compound & symmetry & case & theory & Debye temperature from elastic wave velocities [K] \\
\hline
ordered GaSb₀.₅As₀.₅ & P-4m2, #115 & 2 + 2 superlattice & PET-MAD-S 1.6 (machine-learned potential) & 286.6 \\